trifluorosulfonium tetrafluoroborate [P2₁/m] / the Bethe-Salpeter equation for an X-ray absorption spectrum (on r²SCAN's bands) / Bethe–Salpeter S 1s photoabsorption cross section at the lowest-energy peak: 1.48 Mb